[hybrid DFT (HSE06)] V3C2(010) surface [Cmcm], film thickness 13.9 Å: calculated band gap = 0.00 eV
[DFT (r2SCAN)] TiO2-II [Pbcn], H substituting for O, 1 in 32: net spin moment of the cell = 1 μB, largest spin moment on one atom = 0.148 μB
[hybrid DFT (HSE06)] AgCu15Al4 [P4/mmm], substitutional Cd on the Al site (site 1 of 2), doped with 25% cadmium: density of states within about 0.4 eV of the Fermi level = 0.258 states/eV per atom
[hybrid DFT (HSE06)] Pd2Au2Bi(100) surface [P4/mbm], film thickness 7.2 Å: calculated band gap = 0.00 eV
[DFT (r2SCAN)] Li2HgSiSe4 [I-42m], neutral Li-site vacancy, 32-atom host supercell: mean outward shift of the defect site's first shell of neighbours = -0.127 Å, largest shift of a host atom = 0.139 Å
[hybrid DFT (HSE06)] SrAgBiSe3(010) surface [P2_1/m], film thickness 4.2 Å: mean distance to the nearest neighbour = 2.700 Å, distance between the film's outermost nuclei = 3.072 Å, shortest distance between two atoms = 2.635 Å
[hybrid DFT (HSE06)] Y2ZrO5 [C2/c], neutral O-site vacancy (site 3 of 3), 32-site supercell, all Δμ = 0 relative to the elemental phases: formation energy = 6.84 eV
[BEEF-vdW] Pt3Au2Cu4(100) surface [C2/m], film thickness 4.0 Å: density of states within about 0.2 eV of the Fermi level = 0.592 states/eV per atom
[DFT (r2SCAN)] Ca3YAl8 [P3m1], substitutional Na on the Ca site (next to 12 Al and 4 Ca), site fraction 1/9: lattice constant a = 5.637 Å, lattice constant c = 9.080 Å, mean distance from the doped site to its 16 nearest neighbours = 3.330 Å, change in volume per atom = -0.269 %
[DFT (r2SCAN)] YNbSn(100) surface [P4/nmm], film thickness 8.3 Å (remark: doubtful): density of states within about 0.2 eV of the Fermi level = 0.680 states/eV per atom
[DFT (r2SCAN)] ZrVB4 [P6/mmm], substitutional Y on the Zr site, site fraction 1/4: density of states within about 0.4 eV of the Fermi level = 0.277 states/eV per atom
[HSE12] rutile tin dioxide(101) surface, film thickness 5.3 Å: calculated band gap = 2.87 eV; vs observed: bulk SnO2 (rutile, P42/mnm): band gap = 3.54 eV (298 K, direct)